We ran HSE06 on Hg8Se7S (No. 216) and found that its theoretical density is 7.83 g/cc and its decomposition energy (negative if stable) is 3 meV/atom.
We ran r²SCAN on SnSi3O8 (No. 71) and found that its theoretical density is 5.17 g/cc, its decomposition energy (negative if stable) is 239 meV/atom and its cohesion energy is 5.79 eV per atom.
We ran r²SCAN on antiperovskite PbNd3N (non-spin-polarized) and found that its theoretical density is 8.57 g/cc and its density of states at the Fermi level is 0.589 per eV per atom.
We ran r²SCAN on MgBa3O (No. 221) and found that its theoretical density is 4.28 g/cc, its cohesion energy is 3.26 eV per atom and its density of states at the Fermi level is 0.44 per eV per atom.
When ReTaSi (No. 189) is calculated with r2SCAN+rVV10, the theoretical density is 14.94 g/cc, the decomposition energy (negative if stable) is 20 meV/atom, the cohesion energy is 7.59 eV per atom and the density of states at the Fermi level is 0.72 per eV per atom.
When AlZn2Sc3 (No. 65) is calculated with PBEsol, the theoretical density is 4.43 g/cc, the decomposition energy (negative if stable) is 1 meV/atom and the density of states at the Fermi level is 0.90 per eV per atom.
When ZrSBr (No. 59) is calculated with rev-vdW-DF2, the theoretical density is 4.68 g/cc, the decomposition energy (negative if stable) is -2 meV/atom and the density of states at the Fermi level is 0.38 per eV per atom.
When zinc blende MgTe is calculated with r²SCAN, the theoretical density is 3.73 g/cc, the decomposition energy (negative if stable) is -524 meV/atom and the cohesion energy is 3.05 eV per atom. Experimentally, MgTe (phase not stated) has a cohesive energy of 2.86 eV per atom (four-coordinate structure). Experimentally, MgTe (wurtzite, P63mc) has a density of 3.85 g/cm³.
We ran r²SCAN on Ti2GeN (No. 194) and found that its theoretical density is 5.94 g/cc, its decomposition energy (negative if stable) is 24 meV/atom, its cohesion energy is 5.81 eV per atom and its density of states at the Fermi level is 0.50 per eV per atom.
We ran r²SCAN on InTaS2 (P-6m2) and found that its theoretical density is 7.14 g/cc, its decomposition energy (negative if stable) is -36 meV/atom, its cohesion energy is 5.07 eV per atom and its density of states at the Fermi level is 0.34 per eV per atom.
When Ga2CoZr6 (No. 189) is calculated with r²SCAN, the theoretical density is 6.94 g/cc, the decomposition energy (negative if stable) is 12 meV/atom, the cohesion energy is 5.35 eV per atom and the density of states at the Fermi level is 0.96 per eV per atom.
When Sn3Bi2Se6 (No. 166) is calculated with r2SCAN+rVV10, the theoretical density is 6.76 g/cc, the decomposition energy (negative if stable) is 22 meV/atom and the cohesion energy is 3.32 eV per atom. As measured, Sn3Bi2Se6 (orthorhombic) has a density of 6.883 g/cm³ (calculated from X-ray cell).